Computed values

Within r2SCAN+rVV10, tetragonal KIn₄I₅ (#87) is found to have a calculated smallest direct gap of 1.724 eV.
triclinic Pd₃Nb₂O₈ (#2) was studied in HSE12s, where its calculated smallest direct gap equals 2.807 eV.
tetragonal Y₂O₂BrI (#99) was studied in N12-SX, where its calculated smallest direct gap equals 4.854 eV.
tetragonal Al₂BP₂As (#119) (+2% uniaxial strain along [100]) was studied in M08-SO, where its calculated smallest direct gap equals 3.719 eV.